compound, space group, functional, result
Ba2CuO2Br, R-3m, r2SCAN+rVV10, mean force-constant self-term for Ba 99 N/m; mean force-constant self-term for Cu 215 N/m; mean force-constant self-term for O 154 N/m; mean force-constant self-term for Br 40 N/m
orthorhombic RuO2F, No. 52, DFT-r2SCAN, mean force-constant self-term for Ru 564 N/m; mean force-constant self-term for O 229 N/m; mean force-constant self-term for F 124 N/m
Ca3Al2N4, Pnna, DFT-r2SCAN, mean force-constant self-term for Ca 122 N/m; mean force-constant self-term for Al 363 N/m; mean force-constant self-term for N 217 N/m
beta-YAl3, R-3m, DFT-r2SCAN, mean force-constant self-term for Y 152 N/m; mean force-constant self-term for Al 96 N/m